ordered Hg0.5Zn0.5S (#156); LDA; lowest optical phonon at the zone centre (negative if imaginary): 38.02 cm⁻¹
KLaZr2O6 (#123); PBEsol+U; lowest optical phonon at the zone centre (negative if imaginary): -79.73 cm⁻¹
Ca3Hf3Pb2C2 (P-4m2); PET-MAD-S 1.6 (machine-learned potential); lowest optical phonon at the zone centre (negative if imaginary): -111.3 cm⁻¹
Zn3PbTe4 (#186); MACE-MPA-0 (machine-learned potential); lowest optical phonon at the zone centre (negative if imaginary): 13.51 cm⁻¹
anatase TiO2 (I41/amd), -3% biaxial strain in the (100) plane; GGA-PBE; lowest optical phonon at the zone centre (negative if imaginary): 43.14 cm⁻¹
Al6P2As3Sb (#8), +1.6% uniaxial strain along [001]; PET-MAD-S 1.6 (machine-learned potential); lowest optical phonon at the zone centre (negative if imaginary): 81.21 cm⁻¹
alpha-quartz SiO2; PET-OMAD-S+D3(BJ) (machine-learned potential); lowest optical phonon at the zone centre (negative if imaginary): 126.5 cm⁻¹
Cs2Y2S3O (#6); MACE-MPA-0 (machine-learned potential); lowest optical phonon at the zone centre (negative if imaginary): 37.08 cm⁻¹
CaGaGeH (#156), +2% biaxial strain in the (0001) plane; GGA-PBEsol; lowest optical phonon at the zone centre (negative if imaginary): 138.6 cm⁻¹
MgZnO2 (P-4m2), +1.5% biaxial strain in the (001) plane; r²SCAN; lowest optical phonon at the zone centre (negative if imaginary): 195.2 cm⁻¹; mean electronic relative permittivity: 3.458
LiBS2 (#160), on the lattice of LiBSe2; MACE-MPA-0 (machine-learned potential); lowest optical phonon at the zone centre (negative if imaginary): -346.5 cm⁻¹
NiCuZn2 (Pmmm), +2.4% biaxial strain in the (010) plane; PET-OMat-S (machine-learned potential); lowest optical phonon at the zone centre (negative if imaginary): 137.2 cm⁻¹